Computed values

1. orthorhombic Ca₃PtAg₂ (Cmmm): DFT (r2SCAN) CIELAB lightness 84, CIELAB a* 1, CIELAB yellow-blue coordinate b* 12, CIE 1976 a,b chroma 12
2. Ni2Al (Pnma): DFT (r2SCAN) CIELAB lightness 80, CIELAB a* 1, CIELAB yellow-blue coordinate b* 7, CIE 1976 a,b chroma 8
3. Fe2CoNi3 (Cmmm): DFT (r2SCAN) CIELAB lightness 84, CIELAB a* -1, CIELAB yellow-blue coordinate b* 2, CIE 1976 a,b chroma 2
4. tetragonal La₄CuAl₃ (P4/mmm): DFT (r2SCAN) CIELAB lightness 83, CIELAB a* 0.00, CIELAB yellow-blue coordinate b* -1, CIE 1976 a,b chroma 1